Computed values

With r2SCAN meta-GGA, we obtain for Ru3PtGa4 (space group R-3m, no. 166) a formation energy of -0.47 eV per atom.